Simulation summary

Task: estimate the PBE result for Cu5In3O4 (space group C2/m, no. 12).
Answer: density of states within about 0.4 eV of the Fermi level 0.190 states/eV per atom, shear modulus (Hill average) 7.44 GPa and Young's modulus (Hill average) 21.20 GPa

Task: estimate the PBE result for ordered Sc0.5In0.5N (space group R-3m, no. 166).
Answer: static dielectric constant 48.8

Q: What does r2SCAN give for cubic O3SrTi (space group Pm-3m, no. 221)?
A: The lattice constant a is 3.913 Å, the density is 5.084 g/cm³ and the mean distance to the nearest neighbour is 2.119 Å.
As measured, O3SrTi (Pm-3m) has a = 3.91 Å (single crystal, substrate, X-ray diffraction) and a density of 5.12 g/cm³ (tausonite, cubic perovskite).

Q: What does PBE give for NbNi3 (space group I4/mmm) (on the lattice of VNi3)?
A: The net magnetic moment is 0.00 μB per atom.